Calculated properties

formula	system	method	remark	charge state stable throughout the band gap of amorphous In3GaZn2O8 [e]
Hf on In's site near the interface of amorphous HfO2 on amorphous In3GaZn2O8	6.6 Å into the amorphous In3GaZn2O8 from interface 1, at a site bonded to 6 O	HISS	one site in one model; shallow levels aren't counted	1